Relaxed structures from a DFT study of interstitial Mn in InAl7N8 (Cm)

They can include metastable forms and reference structures, such as a clean host or a free molecule. Learned potentials proposed many of the starting structures, and made any amorphous part.

A periodic cell (Al28In4MnN32, charge +5, atomic moments summing to 2 μB), relaxed in r2SCAN with forces of up to 0.32 eV/Å left:
65
Lattice="-5.0701 6.3149 5.4776 5.0701 6.3149 -5.4776 -5.1002 6.3149 -5.4806" pbc="T T T"
In -0.017 12.599 -10.92
Al -0.032 11.023 -8.191
N -0.729 9.476 -7.391
Al -2.62 9.454 -7.278
Al -2.471 12.588 -7.259
N -0.564 12.622 -7.277
Al -2.579 15.75 -7.265
N -2.982 6.303 -5.463
N -3.285 9.337 -5.499
In 0.002 9.449 -5.47
N -3.198 15.844 -5.459
Al -0.076 6.304 -5.358
N 2.137 9.468 -5.424
Al -5.142 15.813 -5.414
N 1.858 6.305 -5.324
N -2.938 12.557 -5.3
Al -3.465 10.868 -4.572
N -5.801 7.941 -4.451
Al -2.569 7.889 -4.507
N -5.517 10.914 -4.467
Al -2.722 14.365 -4.525
N -5.784 17.254 -4.45
N -0.686 7.808 -4.42
Al 2.508 7.868 -4.432
N -0.453 11.236 -4.389
N -5.717 14.348 -4.414
Mn -1.638 12.363 -3.756
N -3.197 4.709 -2.703
Al 0 4.726 -2.695
Al -5.087 7.895 -2.727
N -3.183 7.922 -2.704
Al 0.007 7.863 -2.692
N -3.109 11.096 -2.728
Al -5.116 14.227 -2.672
N -3.176 14.19 -2.685
N 1.903 4.736 -2.639
N 1.916 7.847 -2.617
Al 0.163 10.943 -2.582
Al -5.175 11.05 -2.609
N -0.698 6.295 -1.98
N -0.783 12.573 -2.03
Al -2.577 6.309 -1.873
N -5.765 9.447 -1.922
N -0.623 3.124 -1.839
Al -2.519 3.173 -1.812
Al -2.467 9.444 -1.805
N -0.558 9.445 -1.773
Al -7.563 12.648 -1.794
N -5.637 12.638 -1.755
Al -2.769 12.666 -1.611
Al -4.894 6.334 -0.099
Al -0.142 3.01 -0.032
N -3.02 6.316 0.028
In -0.099 6.416 -0.047
In -5.075 9.457 0.032
N -2.974 9.462 0.032
Al -2.457 4.722 0.969
Al -2.498 7.912 0.989
Al -2.558 11.038 1.028
Al -7.626 11.06 0.982
N -5.828 7.636 1.055
N -5.752 11.115 1.05
N -3.047 4.737 2.785
Al -5.034 7.91 2.8
N -3.164 7.86 2.768

A periodic cell (Al28In4MnN32, charge -2, atomic moments summing to 2.7 μB), relaxed in r2SCAN with forces of up to 0.19 eV/Å left:
65
Lattice="-5.0701 6.3149 5.4776 5.0701 6.3149 -5.4776 -5.1002 6.3149 -5.4806" pbc="T T T"
Al -0.009 11.075 -8.324
N -0.566 9.444 -7.62
Al -2.404 9.444 -7.528
Al 2.475 9.444 -7.381
Al -2.51 12.606 -7.294
N -0.596 12.561 -7.267
Al -2.654 15.759 -7.241
In -5.004 6.743 -5.565
In -0.137 9.444 -5.571
In -5.004 12.144 -5.564
N -2.585 9.444 -5.539
N -2.846 12.634 -5.455
Al -5.115 15.759 -5.458
N 2.119 9.444 -5.445
Al -0.098 12.628 -5.441
N -3.166 15.758 -5.411
Al -2.483 7.848 -4.554
Al -2.483 11.04 -4.554
N -5.667 14.161 -4.606
N -5.667 17.357 -4.606
Al -2.537 14.189 -4.521
Al 2.19 7.739 -4.404
N -0.543 7.751 -4.43
N -0.544 11.136 -4.43
N -6.187 7.82 -4.129
N -6.187 11.067 -4.129
N 1.988 4.759 -2.817
N -3.244 7.896 -2.763
N -3.245 10.992 -2.763
Al -5.08 14.128 -2.847
N -3.208 4.715 -2.737
Al -0.012 4.784 -2.696
N -3.208 14.172 -2.738
N 1.761 7.85 -2.56
Al -5.167 7.867 -2.637
Al -0.099 7.861 -2.627
Al -5.168 11.021 -2.637
Al -0.099 11.026 -2.627
N -0.739 3.129 -2.038
N -0.824 6.318 -1.974
N -0.824 12.569 -1.975
Al -2.555 9.444 -1.855
Al -2.662 6.292 -1.844
N -5.811 9.443 -1.849
N -0.668 9.444 -1.804
Al -7.58 12.597 -1.815
N -5.666 12.641 -1.789
Al -2.662 12.595 -1.844
Mn 0.745 3.13 -0.833
N -3.25 6.329 -0.022
N -2.911 9.445 -0.008
N -7.915 12.568 0.024
Al -5.168 12.574 0.037
N -3.25 12.56 -0.023
In -5.013 9.443 0.091
Al -1.016 3.129 0.496
Al -2.44 7.814 0.858
Al -2.439 11.075 0.858
N -5.728 7.762 1.034
Al -7.607 11.011 0.958
N -5.728 11.125 1.034
Al -2.881 4.834 1.074
N -3.082 7.815 2.661
Al -5.083 7.789 2.782
N -3.309 4.724 2.918

A periodic cell (Al28In4MnN32, charge -2, atomic moments summing to 1.4 μB), relaxed in r2SCAN with forces of up to 0.23 eV/Å left:
65
Lattice="-5.0701 6.3149 5.4776 5.0701 6.3149 -5.4776 -5.1002 6.3149 -5.4806" pbc="T T T"
Al -0.025 11.072 -8.318
N -0.586 9.444 -7.614
Al -2.433 9.445 -7.531
Al 2.452 9.443 -7.381
Al -2.51 12.595 -7.298
N -0.598 12.57 -7.261
Al -2.648 15.759 -7.243
Mn -4.353 9.443 -6.269
In -5.015 6.688 -5.555
In -0.145 9.444 -5.568
In -5.015 12.201 -5.555
N -2.597 9.444 -5.529
N -2.871 12.617 -5.454
Al -5.109 15.759 -5.463
N 2.112 9.444 -5.432
Al -0.084 12.634 -5.436
N -3.161 15.758 -5.414
N -5.669 14.173 -4.606
N -5.668 17.344 -4.607
Al -2.472 7.853 -4.545
Al -2.473 11.034 -4.545
Al -2.541 14.184 -4.517
N -0.541 7.745 -4.428
Al 2.203 7.734 -4.41
N -0.542 11.143 -4.428
N -6.163 7.814 -4.156
N -6.164 11.075 -4.157
N 2.005 4.768 -2.839
N -3.239 7.892 -2.762
N -3.24 10.995 -2.763
Al -5.095 14.131 -2.84
N -3.224 4.719 -2.74
Al -0.003 4.743 -2.665
N -3.224 14.168 -2.741
N 1.776 7.848 -2.567
Al -5.161 7.868 -2.645
Al -0.088 7.853 -2.628
Al -5.163 11.02 -2.644
Al -0.089 11.034 -2.629
N -0.785 3.129 -2.01
N -0.815 6.308 -1.973
N -0.816 12.578 -1.973
N -5.809 9.443 -1.861
Al -2.551 9.444 -1.86
Al -2.658 12.601 -1.85
Al -2.657 6.286 -1.85
N -0.66 9.444 -1.812
Al -7.581 12.608 -1.819
N -5.668 12.632 -1.783
N -3.241 6.329 -0.03
N -2.918 9.445 -0.02
N -7.941 12.584 0.025
Al -5.155 12.568 0.043
N -3.242 12.56 -0.031
In -5.023 9.443 0.093
Al -1.015 3.129 0.473
Al -2.441 7.82 0.849
Al -2.44 11.07 0.847
N -5.731 7.759 1.045
Al -7.611 11.017 0.961
N -5.731 11.127 1.045
Al -2.868 4.839 1.068
N -3.066 7.807 2.64
Al -5.075 7.828 2.813
N -3.295 4.726 2.911

A periodic cell (Al28In4MnN32, charge -2, atomic moments summing to 3.9 μB), relaxed in r2SCAN with forces of up to 0.12 eV/Å left:
65
Lattice="-5.0701 6.3149 5.4776 5.0701 6.3149 -5.4776 -5.1002 6.3149 -5.4806" pbc="T T T"
N -1.16 14.035 -9.598
Al -0.011 11.057 -8.324
N -0.599 9.444 -7.632
Al -2.464 9.443 -7.507
Al 2.529 9.444 -7.353
Al -2.498 12.606 -7.313
N -0.587 12.554 -7.27
Al -2.66 15.759 -7.242
Mn -4.418 9.445 -6.175
In -0.158 9.443 -5.583
In -5.031 6.676 -5.527
N -2.536 9.444 -5.536
In -5.031 12.212 -5.526
N -2.878 12.612 -5.466
Al -0.085 12.628 -5.46
Al -5.109 15.759 -5.458
N 2.122 9.444 -5.411
N -3.161 15.759 -5.415
Al -2.468 7.857 -4.551
Al -2.469 11.03 -4.551
N -5.666 14.178 -4.61
N -5.666 17.341 -4.611
Al -2.545 14.181 -4.526
N -0.517 7.737 -4.422
Al 2.147 7.712 -4.409
N -0.518 11.151 -4.422
N -6.231 11.168 -4.12
N 1.984 4.78 -2.837
N -3.215 7.883 -2.759
N -3.215 11.005 -2.758
Al -5.081 14.145 -2.846
N -3.201 4.703 -2.733
Al 0.009 4.751 -2.738
Al -5.144 7.852 -2.663
Al -5.144 11.035 -2.663
N -3.201 14.185 -2.733
Al -0.094 7.847 -2.617
N 1.76 7.854 -2.552
Al -0.094 11.04 -2.618
N -0.7 3.129 -2.1
N -0.79 6.277 -1.962
N -0.79 12.61 -1.963
N -5.812 9.444 -1.899
Al -2.547 9.444 -1.858
Al -2.643 6.279 -1.848
N -0.661 9.444 -1.807
Al -7.568 12.596 -1.836
N -5.657 12.648 -1.792
Al -2.643 12.609 -1.848
N -3.249 6.344 -0.043
N -2.921 9.444 -0.018
N -3.248 12.544 -0.043
N -7.948 12.59 0.011
Al -5.155 12.575 0.018
In -5.027 9.444 0.057
Al -1.062 3.13 0.713
Al -2.44 7.82 0.855
Al -2.44 11.069 0.856
N -5.739 7.753 0.999
Al -7.614 11.021 0.952
N -5.739 11.134 0.999
Al -2.923 4.861 1.067
N -3.087 7.792 2.64
Al -5.061 7.822 2.74
N -3.311 4.719 2.925

A periodic cell (Al28In4MnN32, charge +4, atomic moments summing to 2.9 μB), relaxed in r2SCAN with forces of up to 0.24 eV/Å left:
65
Lattice="-5.0701 6.3149 5.4776 5.0701 6.3149 -5.4776 -5.1002 6.3149 -5.4806" pbc="T T T"
Al 0.038 11.043 -8.178
N -0.724 9.482 -7.46
Al -2.593 9.443 -7.32
N -0.534 12.636 -7.301
Al -2.415 12.636 -7.245
N -3.107 9.488 -5.475
In 0.048 9.48 -5.511
N 2.137 9.473 -5.484
In -5.037 12.634 -5.486
N -2.943 12.635 -5.479
N -3.108 15.784 -5.476
Al -5.051 9.472 -5.434
Al -5.053 15.8 -5.434
N 2.042 6.321 -5.318
Al 2.717 7.993 -4.563
N -5.612 7.998 -4.456
Al -2.574 7.956 -4.493
N -5.724 10.937 -4.527
Al -2.509 11.076 -4.523
N -0.638 11.152 -4.486
Al -2.508 14.196 -4.525
N -5.725 14.335 -4.526
N -5.613 17.274 -4.457
N -0.562 7.721 -4.435
Mn 0.835 6.321 -3.848
N 1.846 4.852 -2.805
N 1.847 7.789 -2.809
Al -5.091 11.03 -2.785
Al -5.091 14.24 -2.784
N -3.106 4.71 -2.703
Al -5.03 7.914 -2.7
N -3.103 7.931 -2.702
N -3.185 11.053 -2.717
Al -0.017 11.102 -2.748
N -3.186 14.22 -2.719
Al -0.122 4.573 -2.597
Al -0.123 8.07 -2.596
N -0.592 6.321 -2.062
N -5.794 9.474 -1.982
Al -7.661 12.635 -2.023
N -5.746 12.635 -1.982
N -0.711 12.635 -1.941
Al -2.503 3.11 -1.817
N -0.586 3.062 -1.766
Al -2.564 6.32 -1.838
Al -7.663 9.512 -1.843
Al -2.506 9.533 -1.815
N -0.588 9.581 -1.765
Al -2.618 12.637 -1.837
Al -5.893 12.634 -0.187
Al -5.056 6.322 0.033
N -3.095 6.321 -0.006
In -5.024 9.475 -0.034
N -2.934 9.487 -0.004
In -10.07 12.637 -0.038
N -7.848 12.635 -0.043
Al -2.499 4.742 0.904
Al -2.5 7.901 0.904
Al -2.354 10.966 0.917
N -5.708 7.805 0.993
Al -7.643 10.998 0.985
N -5.629 11.234 1.042
N -3.184 4.727 2.706
Al -5.087 7.854 2.73
N -3.184 7.914 2.706

A periodic cell (Al28In4MnN32, charge +3, atomic moments summing to 3.7 μB), relaxed in r2SCAN with forces of up to 0.19 eV/Å left:
65
Lattice="-5.0701 6.3149 5.4776 5.0701 6.3149 -5.4776 -5.1002 6.3149 -5.4806" pbc="T T T"
Al 0.191 11.141 -8.135
N -0.781 9.534 -7.524
Al -2.571 15.777 -7.353
Al -2.474 12.633 -7.293
N -0.554 12.635 -7.274
Al -2.764 9.428 -7.111
In -5.066 6.325 -5.477
Al -0.168 6.462 -5.518
N 1.802 6.451 -5.506
In 0.01 9.503 -5.481
N 2.109 9.479 -5.467
In -5.061 12.64 -5.454
N -2.959 12.622 -5.457
Al -4.893 15.77 -5.533
N -2.989 15.76 -5.467
N -2.9 6.324 -5.44
Al -5.146 9.467 -5.374
Al -0.035 12.594 -5.424
N -3.205 9.476 -5.337
Al 2.538 7.903 -4.517
Al -2.543 11.06 -4.463
N -0.672 11.152 -4.451
Al -2.489 14.173 -4.506
N -5.798 14.39 -4.463
Al -2.559 7.912 -4.442
N -0.698 7.854 -4.449
N -5.753 7.977 -4.442
N -5.748 10.968 -4.45
N -5.365 17.207 -4.437
N -3.012 4.728 -2.681
N 1.901 4.707 -2.69
Al -5.068 7.913 -2.716
Al 0.016 7.892 -2.724
N 1.923 7.857 -2.713
N -3.167 11.047 -2.655
Al -5.071 11.055 -2.719
Al 0 11.071 -2.712
Al -5.049 14.203 -2.725
N -3.163 14.242 -2.724
Al -0.083 4.738 -2.605
N -3.159 7.936 -2.626
N -5.762 9.487 -1.997
N -0.672 6.346 -1.927
N -0.709 12.622 -1.929
N -5.685 12.66 -1.859
Al -2.457 3.135 -1.791
N -0.545 3.13 -1.766
Al -2.54 6.345 -1.792
Al -2.44 9.511 -1.774
N -0.527 9.476 -1.791
Al -7.585 12.611 -1.82
Al -2.594 12.648 -1.809
In -5.173 9.373 -0.055
N -3.164 6.261 0.018
N -2.927 9.552 0.148
Al -3.466 11.241 0.914
Al -2.521 4.718 0.972
Al -2.634 7.738 0.954
Al -7.564 11.057 0.96
N -5.499 11.19 1.005
N -5.682 7.745 1.054
Mn -1.647 9.806 1.695
N -3.16 4.751 2.774
Al -5.078 7.858 2.799
N -3.158 7.881 2.796

A periodic cell (Al28In4MnN32, charge -1, atomic moments summing to 2.2 μB), relaxed in r2SCAN with forces of up to 0.11 eV/Å left:
65
Lattice="-5.0701 6.3149 5.4776 5.0701 6.3149 -5.4776 -5.1002 6.3149 -5.4806" pbc="T T T"
Al -0.054 11.052 -8.118
N -0.713 9.476 -7.353
Al -2.617 9.473 -7.26
Al -2.482 12.638 -7.296
N -0.566 12.675 -7.273
Al -0.038 6.323 -5.466
N 1.874 6.357 -5.5
Al -5.094 9.478 -5.459
N 2.169 9.477 -5.496
N -2.886 12.629 -5.465
Al -0.036 12.62 -5.456
In -5.019 12.982 -5.545
N -2.586 15.777 -5.546
In -5.025 18.622 -5.524
N -3.144 9.471 -5.429
In 0.063 9.47 -5.413
N -5.668 7.91 -4.585
Al 2.63 7.868 -4.604
N -5.663 11.053 -4.592
N -0.656 7.763 -4.502
Al -2.531 7.883 -4.549
Al -2.523 11.056 -4.546
N -0.646 11.173 -4.49
Al -2.438 14.198 -4.547
N -6.072 14.197 -4.181
N -6.09 17.421 -4.171
N -3.203 4.708 -2.763
Al -0.019 7.812 -2.765
Al -5.042 7.851 -2.84
N -3.17 7.879 -2.752
N 1.981 7.862 -2.793
Al -5.037 11.104 -2.846
N -3.164 11.065 -2.751
Al -0.003 11.109 -2.754
N -3.194 14.231 -2.758
Al -0.051 4.74 -2.651
N 1.816 4.758 -2.59
Al -5.119 14.216 -2.645
Al -7.4 9.485 -2.057
N -5.574 9.48 -2.125
N -0.705 9.462 -2.096
N -0.767 6.29 -1.981
N -0.749 12.635 -1.967
Al -2.513 3.157 -1.86
Al -2.616 6.306 -1.853
Al -2.559 9.471 -1.919
N -0.618 3.154 -1.813
Al -7.555 12.623 -1.825
N -5.641 12.593 -1.802
Al -2.607 12.635 -1.85
Mn 0.802 9.416 -0.916
In -5.152 9.467 -0.076
N -3.192 6.283 -0.021
N -2.883 9.481 0.025
N -7.971 12.617 0.007
Al -0.93 9.5 0.436
Al -2.436 4.773 0.869
Al -7.519 11.046 0.926
N -5.592 7.77 1.046
N -5.596 11.169 1.035
Al -2.772 7.78 1.054
Al -2.793 11.179 1.059
N -3.084 4.774 2.681
Al -5.112 7.881 2.833
N -3.245 7.873 2.884

A periodic cell (Al28In4MnN32, charge +3, atomic moments summing to 3.7 μB), relaxed in r2SCAN with forces of up to 0.16 eV/Å left:
65
Lattice="-5.0701 6.3149 5.4776 5.0701 6.3149 -5.4776 -5.1002 6.3149 -5.4806" pbc="T T T"
Al -0.146 11.133 -8.055
N -0.698 9.459 -7.415
Al -2.596 9.46 -7.273
Al -2.508 12.665 -7.291
Al -2.568 15.775 -7.309
N -0.589 12.691 -7.249
N 1.979 6.322 -5.471
N 2.151 9.46 -5.473
In -5.034 12.635 -5.491
N -2.938 12.623 -5.478
Al 0.042 6.31 -5.431
Al -5.075 9.46 -5.427
N -3.133 9.46 -5.446
In 0.049 9.459 -5.444
N -2.873 15.774 -5.419
Al -2.51 7.877 -4.559
Al -2.51 11.043 -4.559
Al -2.339 14.121 -4.585
N -0.636 7.756 -4.492
Al 2.583 7.896 -4.517
N -5.719 7.969 -4.483
N -5.719 10.953 -4.483
N -0.635 11.163 -4.492
N -5.676 14.372 -4.424
N -5.684 17.182 -4.422
Mn -4.195 15.775 -3.93
N -3.219 4.622 -2.802
Al -5.081 7.904 -2.751
N -3.185 7.856 -2.764
Al 0.005 7.854 -2.755
Al -5.08 11.015 -2.751
N -3.184 11.063 -2.763
Al 0.006 11.067 -2.756
N -3.217 14.292 -2.796
Al 0.055 4.74 -2.686
N 1.968 4.754 -2.682
N 1.917 7.88 -2.714
Al -5.213 14.102 -2.576
N -0.698 6.297 -1.96
N -5.732 9.46 -1.98
Al -2.587 9.46 -2.01
N -0.665 9.461 -1.959
N -0.696 12.623 -1.959
Al -2.407 3.143 -1.773
N -0.52 3.145 -1.808
Al -2.575 6.313 -1.845
N -5.658 12.544 -1.773
Al -7.577 12.569 -1.814
Al -2.574 12.606 -1.843
Al -0.85 9.463 -0.162
Al -5.028 6.295 0.047
N -3.09 6.284 0.006
In -5.016 9.459 -0.039
N -2.787 9.46 -0.032
In -10.104 12.6 -0.01
N -8.008 12.612 -0.002
Al -7.408 11.113 0.89
Al -2.487 4.709 0.96
N -5.568 7.768 1.029
Al -2.573 7.821 0.999
Al -2.575 11.101 1.001
N -5.568 11.152 1.029
N -3.152 4.726 2.763
Al -5.015 7.865 2.791
N -3.101 7.851 2.795

A periodic cell (Al28In4MnN32, charge +3, atomic moments summing to 3.7 μB), relaxed in r2SCAN with forces of up to 0.19 eV/Å left:
65
Lattice="-5.0701 6.3149 5.4776 5.0701 6.3149 -5.4776 -5.1002 6.3149 -5.4806" pbc="T T T"
Al -0.033 11.026 -8.18
N -0.741 9.475 -7.397
Al -2.627 9.448 -7.277
N -0.562 12.62 -7.262
Al -2.575 15.751 -7.26
Al -2.475 12.584 -7.243
N -2.994 6.303 -5.459
N -3.299 9.329 -5.494
In 0 9.464 -5.464
N -3.199 15.838 -5.45
In -5.094 18.907 -5.471
Al -0.077 6.314 -5.362
N 2.163 9.461 -5.427
Al -5.141 15.817 -5.416
N 1.863 6.306 -5.327
N -2.958 12.544 -5.321
Al -2.562 7.876 -4.507
N -5.534 10.912 -4.463
Al -3.49 10.852 -4.547
Al -2.661 14.363 -4.519
N -0.684 7.806 -4.431
N -5.799 7.93 -4.443
Al 2.509 7.87 -4.433
N -0.315 11.211 -4.426
N -5.714 14.35 -4.414
N -5.775 17.26 -4.441
Mn -1.679 12.3 -3.774
N -3.193 4.714 -2.696
Al -0.006 4.729 -2.706
Al -5.088 7.888 -2.716
N -3.181 7.923 -2.703
Al -0.001 7.87 -2.704
N -3.217 11.065 -2.674
Al -5.112 14.236 -2.669
N -3.188 14.207 -2.677
N 1.899 4.733 -2.643
N 1.908 7.846 -2.616
Al -5.191 11.039 -2.59
Al 0.183 10.958 -2.646
N -0.695 6.297 -1.983
N -0.782 12.563 -2.031
Al -2.574 6.317 -1.862
N -5.779 9.43 -1.917
N -0.619 3.123 -1.844
Al -2.519 3.168 -1.808
Al -2.48 9.462 -1.801
N -0.558 9.461 -1.785
Al -7.561 12.646 -1.785
N -5.649 12.651 -1.756
Al -2.766 12.658 -1.624
Al -0.166 3.008 -0.028
Al -4.895 6.332 -0.047
N -2.994 6.335 0.023
In -0.101 6.412 -0.044
In -5.06 9.46 0.034
N -2.958 9.472 0.036
Al -2.481 4.726 0.973
N -5.795 7.717 1.02
Al -2.491 7.92 0.987
Al -2.546 11.037 1.027
Al -7.624 11.065 0.981
N -5.752 11.132 1.041
N -3.019 4.736 2.807
Al -5.055 7.897 2.763
N -3.17 7.855 2.768

A periodic cell (Al56In8MnN64, charge +3, atomic moments summing to 3.8 μB), relaxed in r2SCAN:
129
Lattice="-10.1702 -6.3149 -0.003 10.1702 -6.3149 0.003 0.0301 -6.3149 10.9582" pbc="T T T"
N -2.94 -9.472 0.008
Al -0.009 -9.472 0.031
N 1.95 -9.472 0.028
N -8.024 -6.289 0.005
Al -5.071 -6.303 0.015
N -3.135 -6.324 0.019
N 2.147 -6.34 0.007
Al 5.1 -6.326 0.017
N 7.037 -6.306 0.022
N 2.105 -3.157 0.165
Al -7.465 -7.771 0.946
Al 2.706 -4.858 0.947
Al -2.516 -11.036 0.96
N -0.635 -10.952 1.015
Al 2.576 -11.026 0.957
N -0.636 -7.992 1.014
Al -2.516 -7.908 0.96
Al 2.577 -7.918 0.957
N -5.647 -7.759 1.022
N 4.477 -7.789 1.015
Al 7.562 -7.81 1.008
N 4.523 -4.871 1.025
N -5.694 -4.84 1.012
Al -2.61 -4.821 1.006
N -0.666 -4.619 1.046
N -0.663 -1.699 1.046
Mn 0.874 -3.157 1.59
N -8.312 -7.929 2.721
N 1.857 -4.699 2.722
Al -5.054 -11.068 2.772
N -3.161 -11.058 2.768
Al 5.068 -11.072 2.779
Al 0.008 -10.997 2.756
N 1.922 -11.033 2.762
Al -5.055 -7.876 2.772
N -3.161 -7.886 2.768
Al 0.007 -7.949 2.755
N 1.922 -7.912 2.761
Al 5.068 -7.872 2.779
N 7.006 -7.861 2.795
N -3.165 -4.769 2.793
Al -0.124 -14.047 2.865
Al -0.125 -4.899 2.864
N -0.627 -3.158 3.432
N -0.699 -9.473 3.531
N -5.802 -6.329 3.522
N 4.368 -6.301 3.524
Al -2.527 -12.584 3.694
Al 2.493 -12.601 3.675
N -0.607 -12.539 3.722
Al -7.527 -9.472 3.713
N -5.649 -9.472 3.659
Al -2.58 -9.472 3.664
Al 2.601 -9.472 3.673
N 4.525 -9.472 3.675
Al 7.562 -9.472 3.655
Al -2.528 -6.361 3.694
N -0.608 -6.406 3.722
Al 2.493 -6.344 3.675
N -2.978 -12.636 5.497
N 1.933 -12.627 5.508
In 5.084 -12.623 5.496
In -10.151 -9.472 5.482
N -8.051 -9.472 5.486
Al -5.09 -9.472 5.526
N -3.146 -9.472 5.505
In 0.014 -9.472 5.487
N 2.124 -9.472 5.494
Al 5.081 -9.472 5.528
N 7.054 -9.472 5.495
N -2.978 -6.309 5.497
N 1.933 -6.317 5.508
In 5.084 -6.321 5.496
Al -0.009 -12.607 5.559
Al -0.01 -6.338 5.559
Al -2.529 -14.206 6.441
Al 2.553 -14.206 6.442
Al -7.617 -11.052 6.439
Al -2.537 -11.061 6.419
Al 7.641 -11.052 6.444
Al -2.538 -7.883 6.419
N -0.646 -14.096 6.487
N -0.662 -11.156 6.503
Al 2.559 -11.037 6.451
N -5.749 -10.935 6.483
N 4.435 -10.929 6.508
N -5.749 -8.008 6.483
N 4.435 -8.014 6.508
Al 2.559 -7.906 6.451
N -0.663 -7.789 6.503
N -0.646 -4.848 6.487
N -3.164 -14.236 8.245
Al 0.01 -14.196 8.237
N 1.925 -14.19 8.245
Al 5.063 -14.208 8.22
N -8.245 -11.069 8.242
Al -5.108 -11.052 8.217
N -3.204 -11.066 8.215
Al -0.008 -11.075 8.228
Al 10.18 -11.064 8.24
Al 5.092 -11.026 8.246
N 7.007 -11.023 8.249
N -3.204 -7.878 8.215
Al -0.009 -7.869 8.229
Al 5.092 -7.918 8.246
N 1.903 -11.059 8.272
N 1.902 -7.885 8.272
N -0.695 -12.627 9.007
N -5.755 -9.472 9
Al -2.6 -9.473 8.96
N -0.671 -9.473 9.047
N 4.374 -9.472 9.03
N -0.695 -6.317 9.008
Al -2.463 -15.787 9.133
N -0.544 -15.787 9.144
Al 2.509 -15.787 9.131
Al -7.556 -12.625 9.122
N -5.642 -12.635 9.146
Al -2.582 -12.642 9.116
Al 2.615 -12.634 9.125
N 4.529 -12.623 9.149
Al 7.588 -12.617 9.119
Al 2.493 -9.472 9.142
Al -0.886 -9.474 10.848
In -10.099 -12.626 10.935
In 0.071 -12.634 10.938
In -5.027 -9.472 10.938
N -2.812 -9.473 10.943
In -5.011 -15.787 10.955

A periodic cell (Al56In8MnN64, charge +1), relaxed in r2SCAN:
129
Lattice="-10.1702 -6.3149 -0.003 10.1702 -6.3149 0.003 0.0301 -6.3149 10.9582" pbc="T T T"
N -2.976 -9.472 0.007
Al -0.029 -9.472 0.037
N 1.923 -9.472 0.031
N -8.05 -6.301 0.002
Al -5.104 -6.309 0.038
N -3.143 -6.306 0.034
N 2.12 -6.329 0.004
Al 5.066 -6.321 0.041
N 7.027 -6.324 0.036
In -5.063 -3.158 -0.002
Al -7.61 -7.863 0.939
Al 2.559 -4.766 0.942
Al -2.544 -11.047 0.958
Al 2.553 -11.043 0.959
N -0.665 -10.942 1.018
N -0.665 -8.003 1.018
Al -2.545 -7.898 0.958
Al 2.553 -7.901 0.959
Al 7.644 -7.898 0.965
N -5.747 -7.779 1.013
N 4.435 -7.786 1.02
N 4.423 -4.851 1.017
N -5.735 -4.843 1.017
Al -2.526 -4.731 0.963
N -0.611 -4.598 1.038
N -0.611 -1.717 1.038
Mn 0.8 -3.158 1.844
N -3.201 -11.059 2.761
Al 5.082 -11.066 2.762
Al -0.012 -10.999 2.757
N 1.901 -11.027 2.766
N -8.291 -7.875 2.782
Al -5.109 -7.876 2.758
N -3.2 -7.886 2.761
Al -0.013 -7.946 2.757
N 1.901 -7.918 2.766
Al 5.083 -7.878 2.761
N 7.013 -7.87 2.772
N -3.158 -4.76 2.769
N 1.88 -4.755 2.785
Al 5.061 -4.754 2.761
Al -0.089 -14.047 2.857
Al -0.089 -4.898 2.857
N -0.729 -9.473 3.531
N -5.798 -6.31 3.522
N 4.372 -6.321 3.525
N -0.65 -3.158 3.479
Al 7.587 -9.473 3.649
Al -2.544 -12.596 3.676
Al 2.488 -12.611 3.664
N -0.629 -12.536 3.718
Al -7.575 -9.472 3.684
N -5.675 -9.472 3.663
Al -2.615 -9.473 3.658
Al 2.595 -9.472 3.659
N 4.519 -9.472 3.667
N -0.629 -6.409 3.718
Al -2.544 -6.349 3.676
Al 2.488 -6.334 3.664
N -2.979 -12.629 5.5
Al -0.015 -12.612 5.546
N 1.933 -12.624 5.51
In 5.084 -12.63 5.488
In -10.152 -9.472 5.481
N -8.048 -9.472 5.496
Al -5.111 -9.472 5.521
N -3.163 -9.472 5.507
In 0.012 -9.473 5.477
N 2.125 -9.472 5.485
Al 5.084 -9.472 5.515
N 7.047 -9.472 5.499
N -2.978 -6.316 5.5
Al -0.015 -6.333 5.546
N 1.933 -6.32 5.511
In 5.084 -6.314 5.488
Al -2.531 -14.204 6.44
Al 2.55 -14.207 6.444
Al -7.62 -11.052 6.441
Al 7.64 -11.055 6.443
Al -2.543 -11.05 6.436
Al 2.561 -11.043 6.436
Al -2.543 -7.895 6.435
Al 2.561 -7.901 6.437
N -0.651 -14.093 6.493
N -0.666 -11.156 6.49
N -5.746 -10.937 6.497
N 4.438 -10.93 6.496
N -5.746 -8.007 6.497
N 4.438 -8.014 6.497
N -0.666 -7.79 6.49
N -0.651 -4.852 6.493
N -3.171 -14.229 8.247
Al -0.001 -14.193 8.24
N 1.912 -14.19 8.249
Al 5.073 -14.223 8.24
N -8.258 -11.069 8.246
Al -0.001 -11.085 8.21
N 1.911 -11.07 8.24
Al 10.169 -11.067 8.242
Al -5.097 -11.037 8.237
N -3.186 -11.042 8.24
Al 5.085 -11.032 8.239
N 6.999 -11.031 8.249
N -3.186 -7.902 8.239
Al -0.001 -7.86 8.21
N 1.911 -7.875 8.241
Al 5.084 -7.912 8.239
N -0.701 -12.626 9.005
N -5.782 -9.472 9.01
N -0.613 -9.473 9.041
N 4.38 -9.472 9.004
N -0.701 -6.318 9.005
Al -2.482 -15.787 9.134
N -0.561 -15.787 9.147
Al 2.497 -15.787 9.137
Al -7.565 -12.629 9.128
N -5.645 -12.633 9.149
Al -2.59 -12.631 9.131
Al 2.605 -12.63 9.131
Al 7.58 -12.628 9.133
Al -2.526 -9.472 9.093
Al 2.496 -9.472 9.12
N 4.525 -12.626 9.151
Al -0.108 -9.473 10.802
In -10.125 -12.624 10.949
In 0.045 -12.637 10.952
N -2.901 -9.472 10.954
N 1.93 -9.472 10.953
In 5.115 -9.473 10.955
